Sr2Zn6Ga3 (P-62m), (10-10) slab, t_film = 6.7 Å
functional: r2SCAN meta-GGA
γ_surf: 0.80 J/m^2

Ti4Co5Ag (P4/mmm), (110) surface, 6.3 Å film
functional: DFT (PBEsol)
γ_surf: 2.11 J/m^2

MoTe2 (P6_3mc), freestanding sheet, 1-layer
functional: r²SCAN+rVV10
cleaving energy: 0.34 J/m^2

Sc4CSe3 (I4/mmm)
functional: DFT-LDA
ΔEf: -1.45 eV atom⁻¹

Co2Ni2InSb (P-6m2), (11-20) surface, 4.2 Å film
functional: r2SCAN meta-GGA
remark: not the ground state
magnetic moment per atom: 0.84 Bohr magnetons per atom

NaOsO3 (Pnma), (100) surface, 8.0 Å film
functional: HSE06 hybrid DFT
work function φ: 4.86 eV

Y2AuZn7 (C222), In atom occupying a Zn lattice site (site 2 of 5), on 1 of 21 sublattice sites
functional: r²SCAN+rVV10
ΔE_sub: -0.06 eV

WMoCuAl5 (P4/mmm), Hf atom occupying a W lattice site, on 1 of 4 sublattice sites
functional: LAK
mean density of states in a window of roughly ±0.4 eV centred on EF: 0.241 states/eV per atom

Cu2SnP2 (P-3m1), (10-11) surface, 8.8 Å film
functional: HISS
work function φ: 4.71 eV

NbMo3S4Se4 (Pmm2), neutral Mo vacancy defect (site 1 of 3), 24 atoms/cell
functional: r²SCAN+D3(BJ)
avg. 1NN radial relaxation around the defect (+ outward, − inward): -0.018 Å
maximum change in position of a host atom: 0.143 Å

ordered Ta2W0.5Mo0.5 (P4/mmm), (110) slab, t_film = 6.8 Å
functional: HSE12s+SOC
theoretical bandgap: 0.00 eV

InGaZnO4 (R3m), Na atom occupying a Ga lattice site, on 1 of 4 sublattice sites
functional: HSE06 hybrid DFT
theoretical widest DOS gap near the Fermi level EF: 2.235 eV
theoretical gap between the highest occupied and lowest unoccupied levels: 0.000 eV
net spin magnetisation per cell: 2 Bohr magnetons
largest atomic spin magnetic moment: 0.279 Bohr magnetons
lab value: undoped InGaZnO4 (R-3m): band gap = 3.5 eV (single crystal)

Mg3AlB8 (P6/mmm), neutral Al vacancy defect, 48 atoms/cell
functional: MS2
mean density of states in a window of roughly ±0.4 eV centred on EF: 0.190 states/eV per atom

SrRh2As2 (P2_1/c), La atom occupying a Sr lattice site, on 1 of 8 sublattice sites
functional: DFT (PBEsol)
mean density of states in a window of roughly ±0.4 eV centred on EF: 0.470 states/eV per atom

CdBi2PbO6 (R3), F atom occupying an O lattice site (site 1 of 2), on 1 of 24 sublattice sites
functional: vdW-DF2
net spin magnetisation per cell: 1 Bohr magnetons
largest atomic spin magnetic moment: 0.203 Bohr magnetons

HfAgGe2 (P4/nmm), (100) slab, t_film = 9.6 Å
functional: TASK
mean density of states in a window of roughly ±0.2 eV centred on EF: 0.500 states/eV per atom

MgHgZnS3 (Imm2), (010) slab, t_film = 4.0 Å
functional: DFT-LDA
electron affinity: 4.10 eV

beta-Ta2N, (10-11) slab, t_film = 13.4 Å
functional: vdW-DF-cx
mean density of states in a window of roughly ±0.2 eV centred on EF: 0.539 states/eV per atom

zinc-blende MgSe, Ge atom occupying a Se lattice site, on 1 of 27 sublattice sites
functional: r2SCAN meta-GGA
a: 5.959 Å
average nearest-neighbor distance at the 4-coordinate dopant site: 2.676 Å
ΔV/V (per-atom volumes): 0.600 %

K3H2F (I4/mmm), neutral H vacancy, 30-atom cell, from the pure elements
functional: DFT (PBEsol)
formation energy: 1.11 eV

ordered Zr0.5Ti0.5B2 (P6/mmm)
functional: r2SCAN meta-GGA
a: 3.095 Å
unit-cell parameter c: 6.791 Å

ZrPt3Se5Te3 (P3m1), I atom occupying a Se lattice site (site 5 of 5), on 1 of 15 sublattice sites
functional: TM
mean density of states in a window of roughly ±0.4 eV centred on EF: 0.370 states/eV per atom

Hf3Ir3GaGe2 (P-62m), (10-10) slab, t_film = 5.6 Å
functional: DFT (PBEsol)
theoretical bandgap: 0.00 eV

TiVS4 (I4_1md)
functional: MS-PBEl
remark: doubtful: it includes the strain energy of another functional's geometry
ΔEf: -0.87 eV atom⁻¹

Ta8Nb5 (P-1), (100) surface, 10.5 Å film
functional: DFT (PBEsol)
mean density of states in a window of roughly ±0.2 eV centred on EF: 1.211 states/eV per atom

RhGa4Al (I4/mcm)
functional: r2SCAN meta-GGA
a: 6.400 Å
unit-cell parameter c: 9.633 Å

Fe2Al (I4_1/amd), (110) slab, t_film = 3.8 Å
functional: MEAM (force field)
γ_surf: 2.04 J/m^2

ScPd8 (C2/m)
functional: HSE06 hybrid DFT
mean density of states in a window of roughly ±0.4 eV centred on EF: 0.711 states/eV per atom

IrZnGa4 (I4/mcm), neutral Zn on the Ga site, 24-atom simulation cell, with respect to the elemental phases
functional: MACE-MPA-0 (machine-learned potential)
formation energy: 0.25 eV

ScRhAu2 (I-4m2), Pd atom occupying an Au lattice site (site 2 of 2), on 1 of 16 sublattice sites
functional: rev-vdW-DF2
mean density of states in a window of roughly ±0.4 eV centred on EF: 0.552 states/eV per atom

Mo (Im-3m), substitutional Li, on 1 of 32 sublattice sites
functional: DFT (PBEsol)
remark: doubtful
ΔE_sub: 1.04 eV

Cd4P7Te (P1), pair in the middle configuration
functional: r²SCAN-L
remark: doubtful: it includes the strain energy of another functional's geometry
binding energy Eb of the defect pair (negative for attraction): -0.929 eV